DFT results

Crystal  Space group  Case  Method  Remark  Result
SnGeSi4O12  C2  -  MS2  doubtful  direction-averaged hole mass mh (harmonic mean) 2.969 m₀
Ge3N4O2Si  P1  -  PBEsol  doubtful  direction-averaged hole mass mh (harmonic mean) 2.495 m₀
2H beta-gallium selenide  -  free-standing 2D crystal, thickness of 2 layers  PBE+D3(BJ)  -  direction-averaged hole mass mh (harmonic mean) 2.217 m₀
As2BaCa2  Cmc2_1  -  GLLB-SC  -  direction-averaged hole mass mh (harmonic mean) 0.480 m₀
germanane (germanium monohydride)  P-3m1  free-standing 2D crystal, 1-layer  r2SCAN+rVV10  -  direction-averaged hole mass mh (harmonic mean) 0.112 m₀
BiSSbTe2  R3m  free-standing 2D crystal, 1-layer  r2SCAN+D3(BJ)  -  direction-averaged hole mass mh (harmonic mean) 0.283 m₀
I-Cu2WS4  I-42m  -  LDA  -  direction-averaged hole mass mh (harmonic mean) 0.799 m₀
Li2NbO6Ta  Amm2  -  LDA  -  direction-averaged hole mass mh (harmonic mean) 3.073 m₀
GeSb2Se2Te2  R3m  -  r2SCAN  -  direction-averaged hole mass mh (harmonic mean) 0.303 m₀
SnGe2Si7  P1  -  r2SCAN  -  direction-averaged hole mass mh (harmonic mean) 0.197 m₀
AlAs2In4P3  R3m  -  r2SCAN+rVV10  -  direction-averaged hole mass mh (harmonic mean) 0.160 m₀
GeHfO8Si2  Pmmm  -  LAK  -  direction-averaged hole mass mh (harmonic mean) 1.786 m₀
GaIn3Se4  P1  -  PBE+D3(BJ)  -  direction-averaged hole mass mh (harmonic mean) 0.236 m₀
BaO8Sr3Zr2  Amm2  -  PBEsol  doubtful  direction-averaged hole mass mh (harmonic mean) 1.744 m₀
Ge2PbSe4Sn  Pm  -  LDA  doubtful: the gap is so narrow that the bands may be inverted  direction-averaged hole mass mh (harmonic mean) 0.236 m₀
AlGa3In2P6  Pm  -  optB88-vdW  -  direction-averaged hole mass mh (harmonic mean) 0.200 m₀
Al2AsP  Pmn2_1  -  PBE  doubtful  direction-averaged hole mass mh (harmonic mean) 0.455 m₀
Br2Cs3I2Rb  R-3m  -  PBE  -  direction-averaged hole mass mh (harmonic mean) 1.903 m₀
MgSe2Zn  P3m1  -  GLLB-SC  -  direction-averaged hole mass mh (harmonic mean) 0.417 m₀
PtPdSe2S2  P21/c  -  PBE  doubtful: the gap is so narrow that the bands may be inverted  direction-averaged hole mass mh (harmonic mean) 0.537 m₀
germanium monoxide  P4/nmm  free-standing 2D crystal, thickness of 2 layers  rev-vdW-DF2  -  direction-averaged hole mass mh (harmonic mean) 1.687 m₀
AlAs2Ga2P  P3m1  -  PBEsol  -  direction-averaged hole mass mh (harmonic mean) 0.164 m₀; arithmetic mean of the Voigt and Reuss shear moduli 44.44 GPa; isotropic Young's modulus in the Voigt–Reuss–Hill (VRH) scheme 111.2 GPa; single-crystal elastic constant C11 141.5 GPa; single-crystal elastic constant C12 44.94 GPa
germanium arsenide  -  free-standing 2D crystal  GLLB-SC  -  direction-averaged hole mass mh (harmonic mean) 0.360 m₀
In2Al3P2As3  R3m  -  PBE  -  direction-averaged hole mass mh (harmonic mean) 0.205 m₀; arithmetic mean of the Voigt and Reuss shear moduli 35.47 GPa; isotropic Young's modulus in the Voigt–Reuss–Hill (VRH) scheme 89.75 GPa; single-crystal elastic constant C11 117.1 GPa; single-crystal elastic constant C12 39.84 GPa